Simulation summary

amorphous InGaZnO₄ cooled from the melt at 270 K/ps, O atom (bonded to 1 In and 3 Ga at 1.93 to 2.44 Å), defect-free quenched configuration #4 by r2SCAN with semicore states (remark: such values missed their lab check; a learned potential made the glass) → quadrupole coupling C_Q of ¹⁷O -3.42 MHz
Ru6 cluster on a (101)-oriented α-cristobalite SiO₂ substrate with an areal density of 4.9 Si-CH₃/nm², putative global minimum, unreacted with the surface by HSE06+D3(BJ)//r2SCAN+rVV10 (remark: the same calculation in r2SCAN+rVV10 missed its lab check; the program warned about an electronic state) → binding energy per atom against free atoms (positive if bound) 2.85 eV
amorphous Al2O3 with 7.2 OH per nm², reaction [C6H6N]* + MoOF4 → F* + [C6H6N]MoOF3 at a full inhibitor layer of aniline (bound by aniline + OH* → C6H6N* + H2O; 4.5 per nm²), 1.11 nm² cell, gas at 10 Pa by transition-state theory on HSE06-D3(BJ)//r2SCAN+rVV10 (remark: not checked against measurements; from a constrained structure, not a true saddle; in the adsorbed product the ligand only bridges to the surface; one patch of a glass that a learned potential made; the slab has a lower form; the top may be a constrained point on the way into the layer; with estimated vibrations) → log10 of the net rate per site in s⁻¹, ignoring competing reactions (250 °C) -6.0, log10 of the net rate per site in s⁻¹, ignoring competing reactions (400 °C) -4.6, log10 of the net rate per site in s⁻¹, ignoring competing reactions (550 °C) -3.7
the reaction CHCHCHC* → CHCHC* + CH* on Ru(0001) by rev-vdW-DF2 (remark: not checked against measurements) → reaction energy (each species adsorbed separately) -0.01 eV
reaction Nb(CH₃)₃Cl₂* + H* → Nb(CH₃)₂Cl₂* + CH₄* on Si-terminated NbSi₂(101̄2) by harmonic transition-state theory on rev-vdW-DF2 (remark: this method missed its lab check on barriers; the surface itself rearranges) → log10 of the backward rate constant in s⁻¹ (300 °C, per site at unit coverages) -7.3
pristine Mo(110), reaction SiH2(NEt2)2 → C8H21N2Si* + H* (by C-H scission; SiH2(NEt2)2 = bis(diethylamino)silane) at a full inhibitor layer of butanethiol (bound by BuSH → C4H9S* + ½ H2; 5.9 per nm²), A = 1.54 nm², P = 10 Pa by transition-state theory on optB88-vdW//r2SCAN+rVV10 (remark: not checked against measurements; from a constrained structure, not a true saddle; the final products' energy is unknown; with estimated vibrations) → log10 of the net rate per site in s⁻¹, ignoring competing reactions (150 °C) -56.0, log10 of the net rate per site in s⁻¹, ignoring competing reactions (250 °C) -45.9, log10 of the net rate per site in s⁻¹, ignoring competing reactions (350 °C) -39.1
Sn on W's site in free-standing monolayer 2H-WS2 by rev-vdW-DF2 (remark: such values missed their lab check) → transition level above valence band (+1/0) 0.05 eV, transition level below conduction band (+1/0) 1.82 eV, transition level relative to the vacuum level (+1/0) -5.88 eV, transition level above valence band (0/-1) 0.95 eV, transition level below conduction band (0/-1) 0.91 eV, transition level relative to the vacuum level (0/-1) -4.98 eV
bare TiN(100), surface Ti atom (bonded to 5 N, and to O of the adsorbate; level with the adsorbate-free surface's top heavy atom; one of 3 alike) beside reacted MeSO3H (split into CH3O2S (on Ti) and OH (on Ti)), coverage 0.86 per nm² by r2SCAN ΔSCF on r2SCAN+rVV10 geometries (remark: its lab check passed, but had no case like this; its calibration, in a metal, may not carry over; other products may be lower) → core-level Ti 2p3/2 binding energy (from the Fermi level, calibrated to one measured line) 455.16 eV